| Crystal | Symmetry | Case | Theory | E$_{strain}$ [meV/atom] | Uniaxial stress (+ tensile, − compressive) [GPa] |
|---|---|---|---|---|---|
| Nb$_2$O$_5$ (niobium pentoxide) | P2$_1$/m | under uniaxial strain of -2.4% in the [100] direction | PET-OMAD-S+D3(BJ) (machine-learned potential) | 3.166 | -3.293 |